Simulation summary

Crystal & Symmetry & Theory & Result \\
\hline
ZrWO$_{4}$ & No. 13 & r²SCAN+U & largest atomic moment 0.94 μB; magnetisation 0.00 T; lead of parallel spins over the best other order -1 meV per magnetic atom \\
Cu$_{2}$ZnSiTe$_{2}$S$_{2}$ & No. 1 & r²SCAN+rVV10 & volume 21.6 Å³ per atom \\